First-principles data

At the r2SCAN on HSE06 geometries level, Sr on Hf's site next to interstitial Cu in monoclinic HfO2 in P21/c (charge +2, spin 1/2, about C1 symmetry, nucleus: O with 1 O at 2.09 Å and 4 Hf at 2.15 to 2.45 Å, 2.09 Å from the atom with the most spin) shows a ¹⁷O nuclear quadrupole coupling e²Qq/h of -5.67 MHz and a spin-up minus spin-down electron count in the atom's Voronoi cell of 0.389 electrons. At the HSE06 level, H_O (one H on an O site) in amorphous SnO2 (site-averaged (3 sites), 2 Sn around each site) (remark: a learned potential made the glass; not checked against measurements; leaves out levels buried in the valence band; some of its traps are shallow in r2SCAN, and may ionise in a larger cell) shows an occupied defect Kohn–Sham eigenvalue relative to the CBM, charge -1 of -0.80 eV. According to r2SCAN ΔSCF on r2SCAN+rVV10 geometries, a surface In atom (bonded to 5 O; 1.5 Å below the adsorbate-free surface's top heavy atom) beside the adsorbed product of the step O-H* + Si2Cl6 → O-Si(SiCl3)Cl2* + HCl (SiCl3 = trichlorosilyl) on hydroxylated bixbyite In2O3(111) substrate with 3.4 × 10¹⁴ bridging OH groups/cm² (surface coverage 0.56 nm⁻²) (remark: its lab check passed, but had no case like this; the product may have lower forms) has a XPS chemical shift of In 3d5/2 from the substrate component of 0.49 eV, an In 3d5/2 BE shift from the substrate line (initial-state part only) of 0.46 eV and a core-hole screening contribution to the In 3d5/2 BE shift relative to the substrate signal of 0.03 eV. According to harmonic transition-state theory on RPBE//rev-vdW-DF2, the reaction Mo(PhEt)2* → Mo(cyclo[C(CHCH3)CHCHCHCHCH])(PhEt)* + H* on Mo(321) precovered with 0.6 PhEt per nm² (1.67 nm² cell, PhEt: ethylbenzene) (remark: any barrier to entering the layer is left out; may be too fast, as any rise to the separated fragments isn't counted) has a log10(reaction probability per collision from the gas) at 300 °C, site blocking by the layer ignored of 0.0.